DFT results

crystal  space group  system  observed  functional  remark  result
SrZn2O3  Immm  -  -  PBEsol, with the gap widened to HSE06's  -  ion-clamped dielectric constant (Eg increased to the HSE06 value) 4.0; static relative permittivity εr with the bandgap opened to match HSE06 27.3
MgGeSe2  No. 166  (21-34) slab  -  r2SCAN  perhaps lowered by a distortion  surface energy 0.27 J/m²
copper gold oxide Cu3AuO2  No. 166  -  -  r2SCAN+U  -  computed smallest direct gap 1.03 eV
HfTe5  Pmmn  -  HfTe5 (Cmcm): density = 6.858 g/cm³ (X-ray lattice constants)  vdW-DF3-opt2  -  crystallographic density Dx 6.56 g cm⁻³; energy relative to competing phases 17 meV/atom; total DOS at the Fermi energy 0.05 per eV per atom
intermetallic LiRu7Rh4  No. 187  -  -  r2SCAN  -  formation enthalpy -0.01 eV/atom
intermetallic RuRhAl4  No. 123  -  -  G0W0 from r2SCAN  -  τe at 2 eV (G₀W₀) 7.5 fs; electron λ_inel (2 eV, G₀W₀) 4.6 nm; electron λ_inel (5 eV, G₀W₀) 3.1 nm; τh at 2 eV (G₀W₀) 7.3 fs; hole IMFP at 2 eV (G0W0) 2.0 nm
lithium zinc tin telluride Li2ZnSnTe4  No. 82  (100) slab  -  r2SCAN+rVV10  -  surface energy 0.52 J/m²
Cu4SiAsSe4  No. 82  -  -  r2SCAN  -  width of the spectral range with hyperbolic behavior 0.00 eV; CIELAB chroma 13; L* 50; red–green coordinate a* 11; CIELAB b* -7; lowest principal plasma energy 2.12 eV
Zn3(CN2)2(OH)F  No. 44  -  -  r2SCAN+rVV10  -  net spin moment 0.00 μB/atom
barium ruthenium oxide Ba10Ru6O31  No. 157  temperature: 300  -  Boltzmann equation in r2SCAN  -  average frequency-normalised phonon broadening at room temperature at the r2SCAN level 2.8 %; wave-like tunneling fraction of the lattice thermal conductivity at room temperature calculated with r2SCAN 23 %
chalcopyrite MgSnAs2  -  -  -  HSE06+D3  -  net spin moment 0.00 μB/atom
In5As3Se3  No. 25  -  -  HSE06  -  minimum vertical separation between the two lowest conduction bands near the CBM (HSE06, up to 5 eV) 1.49 eV; limited conduction-band DOS effective mass from HSE06 0.09 m₀
cobalt aluminum oxide Co4Al2O9  No. 165  -  -  r2SCAN  -  computed E_gap 1.80 eV
RbCrTiV2O8  No. 8  -  -  r2SCAN+U  -  modulus of rigidity 32 GPa; E-modulus 82 GPa
cesium strontium lanthanum telluride CsSrLa3Te10  No. 107  without spin polarization  -  rev-vdW-DF2  -  crystallographic density Dx 6.21 g cm⁻³; total DOS at the Fermi energy 0.355 per eV per atom
FeCoSi2  P21  -  -  r2SCAN  -  crystallographic density Dx 6.63 g cm⁻³; energy relative to competing phases -12 meV/atom; cohesive energy 5.08 eV/atom; total DOS at the Fermi energy 0.14 per eV per atom
Cs2Cd3SnSe6  C2/c  temperature: 300  -  r2SCAN+rVV10  -  κph ∥ c (300 K, BTE, r2SCAN) 0.26 W/m·K
bismuth tantalum oxide Bi7TaO16  No. 2  temperature: 300  -  r2SCAN  -  largest principal value of the r2SCAN BTE lattice thermal conductivity tensor at room temperature 4.20 W/m·K; average lattice thermal conductivity κL at room temperature without isotope scattering (Boltzmann transport equation, r2SCAN) 3.28 W/m·K; Γ_4ph/Γ_total of heat-carrying phonons at room temperature (r2SCAN, BTE) 12.6 %; mean free path above which phonons carry half of the heat at room temperature (Boltzmann transport, r²SCAN) 15.6 nm; aa component of the lattice thermal conductivity tensor at room temperature (BTE with r2SCAN force constants) 3.25 W/m·K; phonon thermal conductivity along b at room temperature from r²SCAN Boltzmann transport calculations 3.32 W/m·K
GdAlTeO6  No. 163  -  -  r2SCAN  the magnetic order is undecided  net spin moment 0.78 μB/atom
ordered Cd0.5Zn0.5S  No. 160  -  -  r2SCAN with the gap of HSE06, with independent particles  -  k_film(193 nm) 1.29; refractive index n of the film at 193 nm 3.09
cesium thulium cobalt sulfide CsTmCoS3  No. 63  -  -  PBEsol+U  -  highest Γ-point phonon frequency without LO–TO splitting 334 cm⁻¹; strongest IR peak wavenumber 196 cm⁻¹; ratio of strongest-line to total infrared intensity (I_max/I_tot) 27 %; IIR of the most intense line 481 km/mol per formula unit; total integrated infrared absorption intensity per unit volume 11.60 km/mol per Å³
half-Heusler MgAuSn  -  -  -  r2SCAN  -  net spin moment 0.00 μB/atom
Ta5SiSb2  No. 140  -  -  r2SCAN+rVV10  -  bulk modulus K 203 GPa
BiSbTe4  No. 8  temperature: 600, bands: hse06, carriers: electrons, doping: 19  -  perturbation theory (r2SCAN)  -  ε∞ (AMSET input) 22.4